Calculated properties

We ran r²SCAN + one-dimensional multiphonon theory with HSE06 coupling on the Sb_Al defect in rhombohedral LAO (space group R3̄c, No. 167) (total magnetization (μB): 0 for q = +2, 1 for q = +1) (remark: one charge is never the lowest (negative U); from an extrapolated curve; other routes probably dominate; such values missed their lab check badly, and real capture can be far faster) and found that its direct MPE electron capture cross section at 300 K (initial charge +2) is 1.3e-21 cm².
We ran r²SCAN + one-dimensional multiphonon theory with HSE06 coupling on Be on Ga's site next to a vacancy of Ga in wurtzite GaN (space group P63mc) (net spin 1 μB at charge +1 and 0 μB at charge 0, in a metastable form at charge 0) (remark: the same atoms are lower as another defect; a lower electronic state was found; other routes probably dominate; such values missed their lab check badly, and real capture can be far faster) and found that its direct MPE electron capture cross section at 300 K (initial charge +1) is 5.1e-18 cm².
When Ca on Al's site next to a vacancy of Al in wurtzite AlN (space group P63mc) (net spin 1 μB at charge +1 and 0 μB at charge 0) is calculated with HISS + one-dimensional multiphonon theory with HSE06 coupling (remark: the same atoms are lower as another defect; from an extrapolated curve; such values missed their lab check badly, and real capture can be far faster), the direct multiphonon-emission cross section for valence-band hole capture at 300 K, q = 0 is 5.7e-20 cm².
We ran HSE06 + one-dimensional multiphonon theory on the Ru_Ga defect in CuAu-I ordered In₀.₅Ga₀.₅As (space group P4̄m2, No. 115) (total magnetization (μB): 0 for q = +1, 1 for q = 0) (remark: other routes probably dominate; such values missed their lab check badly, and real capture can be far faster) and found that its direct MPE electron capture cross section at 300 K (initial charge +1) is 9.3e-17 cm², its direct MPE electron capture cross section at 150 K (initial charge +1) is 2.3e-16 cm², its direct MPE electron capture cross section at 450 K (initial charge +1) is 5.4e-17 cm², its direct multiphonon electron capture coefficient at 300 K for the defect in charge state +1 is 5.6e-09 cm³/s and its thermal activation energy of σn near 300 K, electron capture at q = +1 is -0.03 eV.
We ran HISS + one-dimensional multiphonon theory with HSE06 coupling on P on C's site next to a vacancy of C in 4H-SiC (space group P63mc) (on the hexagonal site of C and the quasi-cubic site of C, net spin 1 μB at charge +2 and 0 μB at charge +1, in a metastable form at charge +2) (remark: such values missed their lab check badly, and real capture can be far faster) and found that its direct multiphonon-emission cross section for valence-band hole capture at 300 K, q = +1 is 3.5e-18 cm².
When C on O's site next to a vacancy of O in α-Al2O3 (space group R-3c) (net spin 0 μB at charge 0 and 1 μB at charge -1) is calculated with r²SCAN + one-dimensional multiphonon theory with HSE06 coupling (remark: a lower electronic state was found; such values missed their lab check badly, and real capture can be far faster), the direct MPE electron capture cross section at 300 K (initial charge 0) is 4.7e-18 cm².
When Tc on In's site in zinc-blende InP (space group F-43m) (net spin 1 μB at charge +1 and 0 μB at charge 0) is calculated with HISS + one-dimensional multiphonon theory with HSE06 coupling (remark: other routes probably dominate; depends on where the coupling is taken; such values missed their lab check badly, and real capture can be far faster), the direct multiphonon-emission cross section for valence-band hole capture at 300 K, q = 0 is 1.8e-21 cm².
We ran HISS + one-dimensional multiphonon theory with HSE06 coupling on the Wᵢ defect in monoclinic hafnia (total magnetization (μB): 1 for q = -1, 0 for q = -2) (remark: the carrier changes its orbital on the way; such values missed their lab check badly, and real capture can be far faster) and found that its direct MPE electron capture cross section at 300 K (initial charge -1) is 2.7e-17 cm².
We ran HISS + one-dimensional multiphonon theory with HSE06 coupling on Hᵢ-Hᵢ in β-silicon nitride (spin magnetic moments of 1 and 0 μB in charge states -1 and -2, respectively, metastable in charge state -2) (remark: one charge is never the lowest (negative U); a lower electronic state was found; the pair isn't bound at some charges; such values missed their lab check badly, and real capture can be far faster) and found that its direct MPE electron capture cross section at 300 K (initial charge -1) is 1.9e-21 cm².
We ran HSE06 + one-dimensional multiphonon theory on the Rh_In defect in cubic indium(III) oxide (at the In site with 6 O neighbors (average distance 2.18 Å), spin moment 1 μB in the +1 charge state and 0 μB in the 0 charge state) (remark: the host also self-traps holes; such values missed their lab check badly, and real capture can be far faster) and found that its direct multiphonon-emission cross section for valence-band hole capture at 300 K, q = 0 is 1e-17 cm², its direct multiphonon-emission cross section for valence-band hole capture at 150 K, q = 0 is 6.4e-18 cm², its direct multiphonon-emission cross section for valence-band hole capture at 450 K, q = 0 is 2.2e-17 cm², its Cp (300 K, direct multiphonon capture, defect charge q = 0 before capture) is 5.4e-11 cm³/s and its thermal activation energy of σp near 300 K, hole capture by the defect in charge state 0 is 0.04 eV.
We ran r²SCAN + one-dimensional multiphonon theory with HSE06 coupling on the B_N defect in zinc-blende boron nitride (total magnetization (μB): 0 for q = +2, 1 for q = +1) (remark: the spin is unsure; one charge would lose its carrier to a band; such values missed their lab check badly, and real capture can be far faster) and found that its direct multiphonon-emission cross section for valence-band hole capture at 300 K, q = +1 is 4.4e-21 cm².
When the C_O defect in monoclinic zirconium dioxide (on O bonded to 4 Zr at 2.21 Å on average, magnetization 1 μB per cell at charge +1 and 0 μB per cell at charge 0, not the lowest-energy form at charge +1) is calculated with r²SCAN + one-dimensional multiphonon theory with HSE06 coupling (remark: one charge is never the lowest (negative U); the host also self-traps holes; depends on where the coupling is taken; such values missed their lab check badly, and real capture can be far faster), the direct multiphonon-emission cross section for valence-band hole capture at 300 K, q = 0 is 6.5e-20 cm².